DFT results

r2SCAN on HSE06 geometries predicts that zirconium at the gallium position in zinc-blende gallium(III) arsenide (charge 0, spin 1/2, about D2 symmetry, nucleus: As with 4 Ga at 2.44 to 2.46 Å, 6.2 Å from the atom with the most spin, mean of 4 alike) (remark: another electronic state than HSE06's; the isotropic part lacks core polarization; in a test radical the isotropic part was over 25% off the all-electron value) has an isotropic ⁷⁵As hyperfine coupling a of -1.39 MHz and an axial ⁷⁵As hyperfine coupling b (A∥ = a + 2b) of -0.34 MHz.